Calculated properties

Ru2BaO6 [No. 55], (100) facet, 12.0 Å film by r2SCAN+D3(BJ)-ATM => theoretical band gap 0.00 eV
SnCrCuSe4 [No. 74] by r2SCAN => theoretical band gap 0.00 eV; vs measured: SnCrCuSe4 (cubic, Fd-3m): band gap 0.5 eV
Heusler GaCo2Fe, Nb_{Fe} center, 1 in 8 by PBEsol => lattice constant a 5.672 Å, mean distance from the doped site to its 8 nearest neighbours 2.493 Å, change in volume per atom 1.887 %
Ga3Zn2Ca [No. 191], Al_{Zn} center, 1 in 12 by r2SCAN+SOC => substitution energy 0.25 eV
ScRbTe2 [No. 166] by r2SCAN+D3(BJ)-ATM => volume 33.7 Å³ per atom
IrV2C [No. 160] by SevenNet-0 (machine-learned potential) => volume 11.9 Å³ per atom
Ag2TeS2Se [Cc], Po substituting for Te, 1 in 8 by LDA (remark: doubtful: it includes the strain energy of another functional's geometry) => substitution energy -0.04 eV
Ni2BaSi [No. 194] by PBEsol => lowest optical phonon at the zone centre (negative if imaginary) 35.88 cm⁻¹
Sc5Si2Sb [No. 69], Ti_{Sc} center (9-fold site), 1 in 20 by r2SCAN => density of states within about 0.4 eV of the Fermi level 0.825 states/eV per atom, spin polarisation near the Fermi level 29.65 %, net spin moment of the cell 10.12 μB, largest spin moment on one atom 1.118 μB
Ca3AsP2 [No. 189] by r2SCAN+rVV10 => theoretical widest gap near the Fermi level 0.504 eV, theoretical gap between filled and empty levels 0.504 eV
In7P4As2Sb [No. 8], In_{P}^0 center (site 4 of 4), 42-atom cell, from the pure elements by LDA (remark: doubtful: it includes the strain energy of another functional's geometry) => formation energy 1.74 eV
HfFePd6 [P63/mmc], neutral Hf vacancy, 32-atom cell by PBEsol+DMFT => largest lasting moment of a d shell in the paramagnet 3.049 μB, largest instantaneous moment of a d shell 3.154 μB